DFT (r2SCAN) predicts that N on the O site (site 3 of 6) in ordered Hf₀.₇₅Zr₀.₂₅O₂ [Pmm2, orthorhombic] (12.5% N) (remark: doubtful) has a net spin moment of the cell of 1 μB and a largest spin moment on one atom of 0.512 μB.
hybrid DFT (HSE06) gives Cl substituting for O (6-fold site) in Na6MgO4 [P63mc] (1 in 16) (remark: doubtful) a net spin moment of the cell of 0.500 μB and a largest spin moment on one atom of 0.010 μB.
PBE+D3 predicts that a neutral N vacancy defect (site 2 of 2) in beta-trisilicon tetranitride (28-atom cell) (remark: doubtful) has a net spin moment of the cell of 0.475 μB and a largest spin moment on one atom of 0.033 μB.
DFT-PBE gives a neutral Mg vacancy (site 2 of 3) in Mg5ZnO6 [P2/m] (24-atom cell) a net spin moment of the cell of 2 μB and a largest spin moment on one atom of 0.221 μB.
DFT (r2SCAN) gives a neutral Sn vacancy (site 1 of 2) in Sn3GeO8 [Cmmm] (24-atom cell) a net spin moment of the cell of 4 μB and a largest spin moment on one atom of 0.610 μB.
DFT-PBEsol predicts that a neutral N vacancy defect (next to 4 In) in ordered In₀.₅Al₀.₅N [P3m1, trigonal] (32-atom cell) (remark: doubtful: the moment doesn't fit the electron count, so bands are partly filled on this k-mesh) has a net spin moment of the cell of 0.559 μB and a largest spin moment on one atom of 0.053 μB.
DFT (r2SCAN) predicts that Bi substituting for Se (next to 3 Hg and 1 Zn) in HgZnSe2 [P3m1] (1 in 16) (remark: doubtful: the moment doesn't fit the electron count, so bands are partly filled on this k-mesh) has a net spin moment of the cell of 0.667 μB and a largest spin moment on one atom of 0.163 μB.
PBE+D3(BJ) gives Cl on the S site (site 4 of 4) in ordered W₀.₅Mo₀.₅STe [P3m1, trigonal] (8.33% Cl) (remark: doubtful) a net spin moment of the cell of 0.476 μB and a largest spin moment on one atom of 0.071 μB.
SCC-DFTB (tight binding) predicts that a neutral Si self-interstitial in open-framework elemental silicon (Si24) [Cmcm, orthorhombic] (36-atom cell) has a net spin moment of the cell of 0.000 μB and a largest spin moment on one atom of 0.000 μB.
hybrid DFT (HSE06) gives Ge on the As site in ordered KBeAs₀.₅P₀.₅ [P6̄m2, hexagonal] (1 in 4) (remark: doubtful) a net spin moment of the cell of 0.000 μB and a largest spin moment on one atom of 0.000 μB.
DFT-PBE predicts that a neutral Hf vacancy defect in HfSnSSe₃ [P3m1, trigonal] (24-atom cell) (remark: doubtful: the moment doesn't fit the electron count, so bands are partly filled on this k-mesh) has a net spin moment of the cell of 0.556 μB and a largest spin moment on one atom of 0.142 μB.
DFT-PBEsol predicts that N on the O site (site 1 of 2) in titanium(IV) oxide [Imma, orthorhombic] (under +3% of biaxial strain in the (100) plane, 2.78% N) has a net spin moment of the cell of 1 μB and a largest spin moment on one atom of 0.507 μB.